DFT results

With ωB97M-V//ωB97X-D3(BJ), we obtain for the gas-phase dissociation C2F5CN⁻ (much stretched) → CF3CFCN + F⁻ (parent molecule: pentafluoropropionitrile) (remark: not checked against measurements) a fragmentation energy at 0 K of 1.63 eV.

With LDA, we obtain for scandium-doped wurtzite AlN (16.7% of cation sites) ((0001) film, -1% biaxial strain, one Al40Sc8N48 SQS) (remark: the same calculation in r2SCAN+rVV10 missed its lab check) a kt2 (electromechanical coupling) of 10.9 %.

Calculations on a vacancy on the N sublattice of cubic boron nitride (1×10²⁰ cm⁻³ of defects in the +3 charge state, neglecting phonon-carrier scattering) with PBEsol (partly with r2SCAN force constants) + T-matrix and Boltzmann transport (remark: the same calculation in r2SCAN missed its lab check on dopants that give free carriers; the defect's scattering is probably a little low; a lower structure may have been missed; this charge state may not be the stable one) yield a κ_lat(200 K) of 614 W/(m·K), a κ_lat(400 K) of 261 W/(m·K) and a κ_lat(600 K) of 209 W/(m·K).

With r2SCAN+rVV10, we obtain for H substitutional at the S site of freestanding single-layer 1T-PtS2 (remark: such values missed their lab check) a (0/+1) charge transition level above the VBM of 0.67 eV, a (0/+1) charge transition level below the CBM of 1.39 eV, a position of the +1/0 defect transition level relative to E_vac of -6.01 eV, a (-1/0) charge transition level above the VBM of 1.61 eV, a (-1/0) charge transition level below the CBM of 0.45 eV and a position of the 0/-1 defect transition level relative to E_vac of -5.07 eV.

With DD-r2SCAN, we obtain for the F-H pair (F_i–H_i) in alpha-quartz silica (No. 154) (μ_tot(q = +1) = 1 μB, μ_tot(q = 0) = 0 μB, q = 0 in a metastable atomic configuration) (remark: such barriers missed their lab check, and real ones can be far lower) a nonradiative hole capture barrier in the Marcus approximation, charge state 0 before capture of 0.00 eV.

Calculations on the Ti-vacancy pair (Ti_Zr–V_Zr) in monoclinic zirconia (No. 14) (at the energy minimum of the migration path) with PBEsol (remark: a rival form or path lies close; not checked against measurements) yield an algebraically smallest eigenvalue of Pij, the elastic dipole tensor, in the -4 charge state with EF at the valence-band edge (positive if the crystal expands) of -1.6 eV, a median eigenvalue of Pij for q = -4 and EF = Ev (positive = lattice expansion) of 3.4 eV and a highest elastic dipole principal value for the defect with charge -4, Fermi level at the top of the valence band (expansion positive) of 17.8 eV.

Calculations on an interstitial B atom in RuAl (ruthenium aluminide) (No. 221) (lowest-energy site, B coordinated by 2 Al and 4 Ru, referenced to α-rhombohedral B) with RPBE on rescaled r2SCAN geometries (remark: not checked against measurements) yield a dissolution energy neglecting zero-point vibrations of 0.83 eV.

Calculations on an O vacancy in sinoite (disilicon dinitride oxide) (net spin moment: 1 μB for charge +1, 0 μB for charge 0) with HISS (remark: one charge is never the lowest (negative U); such values missed their lab check) yield an E_rel (q = +1, from the q = 0 geometry) of 1.59 eV, a mean number of phonons emitted (Huang–Rhys factor) on relaxing in charge state +1 from the charge 0 geometry of 42, an accepting-mode phonon energy ħΩ for charge state +1, along the +1/0 configuration coordinate of 34 meV, an E_rel (q = 0, from the q = +1 geometry) of 2.01 eV, a mean number of phonons emitted (Huang–Rhys factor) on relaxing in charge state 0 from the charge +1 geometry of 39 and an accepting-mode phonon energy ħΩ for charge state 0, along the +1/0 configuration coordinate of 47 meV.

Calculations on the aqueous oxidation of the Si-Si bond of SiH(SiH3)2-SiH3 (a cluster model of silicon) by HOCl (3 further explicit waters, etchant at 1 mol/L, one-step oxidation) with PBE0-D3(BJ)/SMD//B3LYP-D4 (remark: this method missed its lab check) yield a complexation free energy at 25 °C (reactant complex minus separated reactants) of 30.1 kJ/mol, a Gibbs energy of the transition state relative to the separated reactants (2 Si-O bonds form, Si-Si breaks and O-Cl breaks, 25 °C) of 91.4 kJ/mol and a Gibbs free energy of the product complex relative to the separated reactants at 25 °C of -365.7 kJ/mol.

Calculations on CH3 on the Al/Sc-terminated (111) surface of Al3Sc with RPBE//rev-vdW-DF2 (remark: the same calculation in rev-vdW-DF2 missed its lab check on binding energies) yield a ΔG of adsorption at 200 °C and a pressure of 10 Pa, harmonic adsorbate model of -0.42 eV, a ΔG of adsorption at 300 °C and a pressure of 10 Pa, harmonic adsorbate model of -0.18 eV and a ΔG of adsorption at 400 °C and a pressure of 10 Pa, harmonic adsorbate model of 0.05 eV.

With HSE06+rVV10 on r2SCAN+rVV10 geometries, we obtain for one Ta atom on unsupported monolayer h-BN with a di-vacancy defect (adatom at its adsorption site, supercell with 70 sheet atoms) a HOMO energy relative to the vacuum level on the atom's side of -4.70 eV and a lowest unoccupied level relative to vacuum on the atom side of -2.69 eV.

With r2SCAN+rVV10, we obtain for an inhibitor layer of (tert-butyl)(dimethylamino)dimethylsilane (bound by SiMe2(tBu)(NMe2) + H* → SiC6H15* + C2H7N) on a-HfO2 with an OH site density of 6.7 sites/nm² (1.19 nm² supercell) (remark: this method missed its lab check on layers' densities and losses; one patch of a glass that a learned potential made; this layer may not form) a saturation coverage, until sites run out or further molecules gain over 0.5 eV less than the first of 1.7 molecules per nm².

Calculations on an O atom (neighbours Ga at 1.84 Å (which has 5 O), Zn at 1.91 Å (4 O), In at 2.13 Å (5 O); 2.62 Å from the defect) at interstitial H (charge -1; as H on metal; nearest metals Zn at 1.8 Å, In at 1.9 Å, Zn at 2.4 Å, In at 3.3 Å and Zn at 3.4 Å) in non-crystalline In–Ga–Zn oxide with [In]:[Ga]:[Zn] = 2:1:2 with LAK ΔSCF on r2SCAN geometries (remark: not checked against measurements; a learned potential made the glass; usually not the lowest form at this charge; without the cell's charged background, about 0.2 eV higher per unit of positive charge) yield an O 1s core-level binding energy shift relative to the O average in the defect-free film of -0.72 eV.

Calculations on the F-vacancy pair (F_O–V_O) in rutile tin dioxide (No. 136) (most favourable atomic arrangement for each defect charge) with r2SCAN (remark: the pair may not be bound; not checked against measurements) yield a relaxation volume in charge state +3 with the Fermi level at the valence band maximum of 2.1 Å^3, a relaxation volume for q = +3, EF at the CBM of 27.8 Å^3, a rate of change of the formation energy with equibiaxial tensile strain in (001), charge +3, Fermi level at the top of the valence band of 42 meV/%, a strain derivative of the defect formation energy for uniaxial stress along [100] (tensile strain positive), charge state +3, EF at the VBM, minimum over defect orientations of 6 meV/% and a formation energy change per unit tensile strain under [100] uniaxial stress, highest value over orientations, q = +3, EF at the valence band maximum of 11 meV/%.

Calculations on an adlayer of atomic Cl on N/Ti-terminated TiN(100) (1.07 nm² cell) with r2SCAN+rVV10//rev-vdW-DF2 (remark: not checked against measurements; at best metastable in rev-vdW-DF2; a forced packing, past saturation) yield an average formation energy per adsorbed species at 12.1 per square nanometre, relative to Cl2 in the gas phase of -1.76 eV.

Calculations on PH3 adsorbed on Ru(0001)-(2×2)-O with 0.25 ML O in hcp hollows (undissociated, 0.99 molecules/nm²) with rev-vdW-DF2 (remark: not checked against measurements; at best metastable, as a reacted form is lower in r2SCAN+rVV10) yield an adsorbate binding energy Eb (more negative = stronger binding) of -1.82 eV.

With transition-state theory on HSE06-D3(BJ)//r2SCAN+rVV10, we obtain for the reaction [C6H6N]* + MoOF4 → F* + [C6H6N]MoOF3 at a full inhibitor layer of aniline (bound by aniline + OH* → C6H6N* + H2O; 4.5 per nm²), less one molecule per cell, on amorphous Al2O3 with 7.2 OH per nm² (1.11 nm² cell, gas at 10 Pa) (remark: not checked against measurements; from a constrained structure, not a true saddle; its electronic state is in doubt; one patch of a glass that a learned potential made; the slab has a lower form; with estimated vibrations) an activation energy for reaction out of the adsorbed state from the Arrhenius equation at 400 °C of 1.04 eV and a log k (base 10, k in s⁻¹) for the surface reaction from the adsorbed state at 400 °C of 5.5.

Calculations on gaseous Bi(SiH3)3 (name: tris(silyl)bismuth) with binary-encounter-Bethe (BEB) theory on Hartree-Fock orbitals with an ωB97M-V threshold (remark: not checked against measurements) yield an electron-impact TICS at 10 eV of 0.503 Å², an electron-impact TICS at 12 eV of 2.00 Å², an electron-impact TICS at 15 eV of 4.81 Å², an electron-impact TICS at 20 eV of 9.52 Å², an electron-impact TICS at 30 eV of 15.4 Å² and an electron-impact TICS at 50 eV of 18.5 Å².

With r2SCAN (VASP), we obtain for beryllium on a gallium site at a coherent twin boundary (CTB) on (111) in GaP (gallium phosphide) (No. 216) (rotation twin, q = -1) (remark: not checked against measurements; uncertain by about 0.005 eV from the potential step across the fault) a dopant segregation energy at the site closest to the fault plane, taken from the side of the polar fault with the lower dopant energy, negative values meaning segregation is favored of 0.032 eV and a minimum segregation energy over sites near the planar fault, for the side of the polar fault on which the defect has the lower energy, negative if bound to the fault of 0.001 eV.

With r2SCAN+rVV10, we obtain for the etch step *PtBr + *Br → PtBr2(g) (the Pt is an adatom, and takes Br from the terrace) on Pt(111) with 3.7×10¹⁴ Br/cm² on its terrace (1.07 nm² surface cell) (remark: not checked against measurements; its electronic state is in doubt; other bonds change too; the open-shell product is less sure; the saddle may be that of another motion) an effective barrier including desorption, defined as the largest rise from any state to a later state of 3.75 eV.

With r2SCAN, we obtain for an In atom (bonded to 5 O; 3.81 Å from the defect) at interstitial H (charge -1; as H on metal; nearest metals In at 2.0 Å, In at 2.0 Å, Zn at 2.4 Å, Zn at 2.9 Å and In at 3.1 Å) in low-density amorphous InGaZnO4 (5.53 g/cm³) (remark: such values missed their lab check, which had only other elements; a learned potential made the glass; usually not the lowest form at this charge) a C_Q(¹¹⁵In) of 194 MHz and an EFG asymmetry parameter η of 0.83.

With rev-vdW-DF2, we obtain for CH3N(C)CH2CH2N(CH3)CH3 on the Al/Ni-terminated (110) surface of NiAl a nearest surface Ni distance from adsorbate C of 1.92 Å, a nearest surface Al distance from adsorbate C of 2.26 Å, a nearest surface Al distance from adsorbate N of 2.30 Å, a longest C-N bond length in the adsorbate of 1.49 Å and a length of the C–C bond in the adsorbed state of 1.54 Å.

With LAK ΔSCF on r2SCAN geometries, we obtain for an O atom (neighbours Ga at 1.83 Å (which has 4 O), Ga at 1.85 Å (4 O), In at 2.23 Å (6 O); 2.88 Å from the defect) at an O vacancy holding one H (charge +1; as H on metal; the missing O was bonded to 1 In, 1 Ga and 1 Zn; nearest metals In at 1.8 Å, Zn at 2.5 Å, Ga at 2.6 Å, In at 3.2 Å and Zn at 3.4 Å) in non-crystalline In–Ga–Zn oxide with [In]:[Ga]:[Zn] = 1:1:4 (remark: not checked against measurements; a learned potential made the glass; without the cell's charged background, about 0.2 eV higher per unit of positive charge) an O 1s core-level binding energy shift relative to the O average in the defect-free film of 0.83 eV.

With HSE06-D3(BJ)//r2SCAN+rVV10, we obtain for the etch step (*Si)2(*SiI)SiI + HI(g) → (*Si)(*SiI)SiI2 + *SiH (HI breaking the Si-Si back bond) on silicon (100) surface in the 2×1 reconstruction with one iodine atom at each end of every dimer (1.18 nm² surface cell) (remark: not checked against measurements; includes the strain of a crowded layer) an E_ads of the reactant (negative if bound) of -0.30 eV and a ΔE_rxn from isolated reactants to product of 1.08 eV.

With LDA, we obtain for calcium-doped ZrO2 in the polar Pca2_1 phase, Ca on 3.12% of cation sites with compensating V_O on 1.56% of O sites ((001) film, 0% biaxial strain, one Zr31CaO63 SQS) (remark: not checked against measurements) a lattice constant a of 5.214 Å, a b lattice parameter of 5.020 Å and a unit-cell edge c of 5.051 Å.

With LDA, we obtain for the polar Pca2₁ phase of HfO2 with 6.25 cat.% Ba and 6.25 cat.% Mo (stress-free, one Hf28Ba2Mo2O64 SQS, monodomain, 1 = long axis, 3 = polarization direction with fluorite as the nonpolar reference) (remark: not checked against measurements; uncertain, as one strain is very soft) a piezoelectric charge coefficient (d33) of -4.2 pm/V, a piezoelectric charge coefficient (d31) of -4.9 pm/V, a piezoelectric charge coefficient (d32) of -0.2 pm/V, a piezoelectric charge coefficient (d15) of -2.2 pm/V and a piezoelectric charge coefficient (d24) of 10.7 pm/V.

Calculations on the reaction HCOOH* → COOH* + H* on Rh(211) with harmonic transition-state theory on RPBE//rev-vdW-DF2 yield a log10(kf/s⁻¹) at 200 °C of 10.6, a log10(kf/s⁻¹) at 300 °C of 10.9, a log10(kf/s⁻¹) at 400 °C of 11.1, a log10 of the reverse rate coefficient in s⁻¹ per surface site at 300 °C, for unit coverages of the reacting species of 6.2 and a log10 of the reactive sticking coefficient at 300 °C of -2.3.

Calculations on magnesium- and tantalum-codoped wurtzite AlN, with 25% and 12.5% of cation sites occupied, respectively ((0001) film, -1% biaxial strain, one Al30Mg12Ta6N48 SQS) with r2SCAN+rVV10 yield a crystal density of 4.417 g/cm3, an effective polar phonon frequency for E ⊥ c of 622 cm-1 and an effective polar phonon frequency parallel to c of 553 cm-1.

With RPBE//r2SCAN+rVV10, we obtain for the reaction Hf* + 4 F* + Zn(C2H5)2(g) → Hf vacancy + HfF3(C2H5)(g) + ZnF(C2H5)(g) at a top Hf atom (originally bonded to 6 F) on HfF4(100) (1.52 nm² surface cell) (remark: r2SCAN+rVV10 missed its lab check on which materials etch) an overall ΔE per removed atom of 1.84 eV.

With LAK on r2SCAN geometries, we obtain for the metal atom (of those within 4 Å) whose 1s level changes most at an O vacancy (charge +2) in non-crystalline In–Ga–Zn oxide with [In]:[Ga]:[Zn] = 2:1:1 (remark: such values missed their lab check; a learned potential made the glass; some sites include a lasting rearrangement of the glass) a ⁷¹Ga nuclear quadrupole coupling constant C_Q (mean absolute value, 4 sites with Ga in that position) of 26.9 MHz, a minimum magnitude of C_Q(⁷¹Ga) over 4 such Ga sites of 12.1 MHz, a maximum absolute ⁷¹Ga quadrupolar coupling constant C_Q among 4 sites where that atom is Ga of 39.7 MHz and a std. dev. (1σ) of abs(C_Q) for ⁷¹Ga over 4 sites where the atom is Ga of 14.1 MHz.

Calculations on glide on (001) with slip vector 1/2[110] in AuAl2 (purple plague) (No. 225) (glide plane in the 1.50 Å interlayer gap) with LDA on r2SCAN geometries (remark: not checked against measurements) yield an unstable stacking energy, atoms relaxed only perpendicular to the fault plane of 2038 mJ/m².

With transition-state theory with Eckart tunneling on PBE0-D3(BJ)//ωB97X-D3(BJ), we obtain for the gas-phase ligand exchange Pt(MeCp)(CH3)3 + Zn(C2H5)2 → Pt(C2H5)(MeCp)(CH3)2 + Zn(C2H5)(CH3) (remark: not checked against measurements; a far lower saddle may exist; another path may be far faster) a log10 of the bimolecular rate constant in cm³/(molecule·s) at 100 °C (high-pressure limit) of -40.5, a log10 of the bimolecular rate constant in cm³/(molecule·s) at 200 °C (high-pressure limit) of -35.6, a log10 of the bimolecular rate constant in cm³/(molecule·s) at 300 °C (high-pressure limit) of -32.3 and a log10 of the bimolecular rate constant in cm³/(molecule·s) at 400 °C (high-pressure limit) of -29.9.